{"formula": "MgGeO3", "sg": "P21/m", "experimental value": "MgGeO3 (phase not stated): formation enthalpy -1208.3 kJ/mol (298 K)", "xc": "rev-vdW-DF2", "formation energy per atom [eV/atom]": -2.29}
{"formula": "WMo4Al3", "sg": "No. 140", "xc": "PET-MAD-S 1.6 (machine-learned potential)", "remark": "without LO-TO splitting", "highest Γ-point phonon frequency [cm-1]": 541}
{"formula": "In8Al2N8BiSb", "sg": "Pm", "xc": "PET-MAD-S 1.6 (machine-learned potential)", "incompressibility [GPa]": 102}
{"formula": "ferroelectric orthorhombic hafnium dioxide", "experimental value": "HfO2 (monoclinic, P21/c): formation enthalpy -1144.7 kJ/mol (298 K)", "xc": "DFT-LDA", "remark": "doubtful: it includes the strain energy of another functional's geometry", "formation energy per atom [eV/atom]": -3.96}
{"formula": "Ni8AgAu3", "sg": "No. 187", "xc": "GGA-PBEsol", "formation energy per atom [eV/atom]": 0.26}
{"formula": "TiRu2Al5", "sg": "No. 10", "case": "in the TiNi2Al5 lattice", "xc": "rMS-RPBEl", "density of states N(E) averaged over approximately E_F ± 0.2 eV [states/eV per atom]": 0.690}
{"formula": "Fe2Pt2PdNi", "sg": "No. 99", "xc": "DFT-LDA", "net magnetization [μB/atom]": 1.14}
{"formula": "ordered RuSi0.5Ge0.5", "sg": "No. 4", "xc": "r2SCAN meta-GGA", "formation energy per atom [eV/atom]": -0.45}